With PBEsol, we obtain for the (31-1) monoclinic Ti2Mo2C3 surface (C2/m, monoclinic) a work function of 4.08 eV.